ωB97M-V//ωB97X-D3(BJ) gives the gas-phase ion-pair formation e⁻ + SiF2(OMe) → SiF2⁻ + OCH3⁺ (rearranged) + e⁻ (remark: not checked against measurements) a thermochemical onset at 0 K of 9.58 eV.

PBE0-D3(BJ)//ωB97X-D3(BJ) predicts that the gas-phase dissociative electron attachment e⁻ + HfH(vinyl)3 → Hf(vinyl)3⁻ + H (remark: not checked against measurements) has a thermochemical onset at 0 K of 2.91 eV.

CCSD(T)//ωB97X-D3(BJ) predicts that the gas-phase dissociative electron attachment e⁻ + AlH2(vinyl) → AlH(vinyl)⁻ + H (remark: not checked against measurements) has a thermochemical onset at 0 K of 2.50 eV.

ωB97M-V//ωB97X-D3(BJ) predicts that the gas-phase ion-pair dissociation e⁻ + CFCl2 → CFCl⁺ + Cl⁻ + e⁻ (remark: not checked against measurements) has a thermochemical onset at 0 K of 9.02 eV.

CCSD(T)//ωB97X-D3(BJ) predicts that the gas-phase ion-pair dissociation e⁻ + TaH4 → TaH3⁺ + H⁻ + e⁻ (remark: not checked against measurements) has a thermochemical onset at 0 K of 10.04 eV.

B2GP-PLYP-D3(BJ)//ωB97X-D3(BJ) predicts that the gas-phase dissociative electron attachment e⁻ + HfBr(NMe2)2 → HfBr(NMe2)⁻ + NMe2 (remark: not checked against measurements) has a thermochemical onset at 0 K of 3.31 eV.

PBE0-D3(BJ)//ωB97X-D3(BJ) predicts that the gas-phase electron-impact dissociative ionization e + As2H4 → AsH2⁺ + AsH2 + 2e (parent molecule: diarsane) has a thermochemical onset at 0 K of 11.57 eV.

PBE0-D3(BJ)//ωB97X-D3(BJ) predicts that the gas-phase dissociative ionization e⁻ + i-C3F7OCH3 → (CF3)2CFOCH2⁺ + H + 2 e⁻ (parent molecule: heptafluoroisopropyl methyl ether) has a thermochemical onset at 0 K of 12.10 eV.

CCSD(T)//ωB97X-D3(BJ) gives the gas-phase ion-pair formation e⁻ + Co(OMe) → Co⁺ + OCH3⁻ + e⁻ (remark: not checked against measurements; a ground state's spin is unsure) a thermochemical onset at 0 K of 9.08 eV.

ωB97M-V//ωB97X-D3(BJ) predicts that the gas-phase dissociative electron attachment e⁻ + GaMe2(CH2Ph) → GaMe(CH2Ph) + CH3⁻ (remark: not checked against measurements) has a thermochemical onset at 0 K of 3.14 eV.

B2GP-PLYP-D3(BJ)//ωB97X-D3(BJ) predicts that the gas-phase ion-pair formation e⁻ + SiH3(SMe) → SiH2(SMe)⁺ + H⁻ + e⁻ (remark: not checked against measurements) has a thermochemical onset at 0 K of 10.10 eV.

PBE0-D3(BJ)//ωB97X-D3(BJ) gives the gas-phase dissociative electron attachment e⁻ + BCl2(OiPr) → BCl2 + OiPr⁻ (remark: not checked against measurements) a thermochemical onset at 0 K of 4.05 eV.

PBE0-D3(BJ)//ωB97X-D3(BJ) predicts that the gas-phase electron-impact dissociative ionization e + SiCl2(NCO) → SiCl2⁺ + NCO + 2e (remark: not checked against measurements) has a thermochemical onset at 0 K of 12.76 eV.

ωB97M-V//ωB97X-D3(BJ) predicts that the electron-induced dipolar dissociation of gaseous SiCl(NH2)3 into SiCl(NH2)2⁺ and NH2⁻ (remark: not checked against measurements) has a thermochemical onset at 0 K of 10.22 eV.

CCSD(T)//ωB97X-D3(BJ) predicts that the gas-phase ion-pair formation e⁻ + BCl2(OiPr) → BCl(OiPr)⁺ + Cl⁻ + e⁻ (remark: not checked against measurements) has a thermochemical onset at 0 K of 7.89 eV.

r2SCAN-D4//ωB97X-D3(BJ) predicts that the gas-phase ion-pair formation e⁻ + Al(OMe) → Al⁺ + OCH3⁻ + e⁻ (remark: not checked against measurements) has a thermochemical onset at 0 K of 9.58 eV.

PBE0-D3(BJ)//ωB97X-D3(BJ) gives the gas-phase dissociative electron attachment e⁻ + SiH3(NsBu2) → SiH3 + NsBu2⁻ (remark: not checked against measurements) a thermochemical onset at 0 K of 2.79 eV.

r2SCAN-D4//ωB97X-D3(BJ) gives the gas-phase dissociative electron attachment e⁻ + AlMe2(Me-amd) → AlMe2⁻ + Me-amd (Me-amd: N,N'-dimethylacetamidinato) (remark: not checked against measurements) a thermochemical onset at 0 K of 4.16 eV.

ωB97M-V//ωB97X-D3(BJ) gives the gas-phase ion-pair formation e⁻ + BMe2(NMe3) → BMe(NMe3)⁺ + CH3⁻ + e⁻ (remark: not checked against measurements) a thermochemical onset at 0 K of 8.87 eV.

ωB97M-V//ωB97X-D3(BJ) gives the gas-phase ion-pair dissociation e⁻ + TeHI → TeH⁺ + I⁻ + e⁻ (remark: not checked against measurements) a thermochemical onset at 0 K of 7.60 eV.

ωB97M-V//ωB97X-D3(BJ) predicts that the PF3⁻ + Co(PF3) fragmentation channel in DEA to gaseous Co(PF3)2 (remark: not checked against measurements; the double hybrid and the other functionals disagree; spin-contaminated) has a thermochemical onset at 0 K of 1.70 eV.

PBE0-D3(BJ)//ωB97X-D3(BJ) predicts that free-electron attachment to vapor-phase GaCl3(C2H4) releasing one chlorine atom and leaving GaCl2(C2H4)⁻ as a loosely bound adduct of its fragments (remark: not checked against measurements) has a thermochemical onset at 0 K of 1.39 eV.

r2SCAN-D4//ωB97X-D3(BJ) gives the EI fragmentation Ru(OH)4 + e⁻ → [OH]⁺ + Ru(OH)3 + 2e⁻ (gas phase) (remark: not checked against measurements) a thermochemical onset at 0 K of 15.99 eV.

B2GP-PLYP-D3(BJ)//ωB97X-D3(BJ) predicts that dissociative electron attachment to gas-phase HfH2Cl2 yielding H⁻ and HfHCl2 (remark: not checked against measurements) has a thermochemical onset at 0 K of 2.72 eV.

CCSD(T)//ωB97X-D3(BJ) gives the gas-phase dissociative ionization e⁻ + BH(NHMe)2 → BH(NHMe)⁺ + NHMe + 2 e⁻ (remark: not checked against measurements) a thermochemical onset at 0 K of 11.86 eV.

r2SCAN-D4//ωB97X-D3(BJ) predicts that the gas-phase ion-pair formation e⁻ + MoMe(CO)3 → MoMe(CO)2⁻ + CO⁺ + e⁻ (remark: not checked against measurements; a ground state's spin is unsure) has a thermochemical onset at 0 K of 14.25 eV.

CCSD(T)//ωB97X-D3(BJ) gives the electron-induced dipolar dissociation of gaseous ZrCl(OH)2 into ZrCl(OH)⁺ and OH⁻ (remark: not checked against measurements) a thermochemical onset at 0 K of 10.71 eV.

PBE0-D3(BJ)//ωB97X-D3(BJ) gives the gas-phase dissociative electron attachment e⁻ + Si(NEt2)(OMe)3 → Si(OMe)3⁻ + NEt2 (remark: not checked against measurements) a thermochemical onset at 0 K of 2.82 eV.

PBE0-D3(BJ)//ωB97X-D3(BJ) predicts that dissociative electron attachment to gas-phase CuHF yielding H⁻ and CuF (remark: not checked against measurements) has a thermochemical onset at 0 K of 1.35 eV.

CCSD(T)//ωB97X-D3(BJ) gives the gas-phase dissociative electron attachment e⁻ + SiH3(tBu) → SiH2(tBu)⁻ + H (remark: not checked against measurements) a thermochemical onset at 0 K of 2.58 eV.

ωB97M-V//ωB97X-D3(BJ) predicts that the gas-phase dissociative ionization e⁻ + Si2Me6 → SiMe3⁺ + SiMe3 + 2 e⁻ (remark: not checked against measurements) has a thermochemical onset at 0 K of 9.54 eV.

B2GP-PLYP-D3(BJ)//ωB97X-D3(BJ) predicts that the gas-phase ion-pair formation e⁻ + Pt(MeCp) → Pt⁻ + MeCp⁺ + e⁻ (remark: not checked against measurements; a ground state's spin is unsure) has a thermochemical onset at 0 K of 8.69 eV.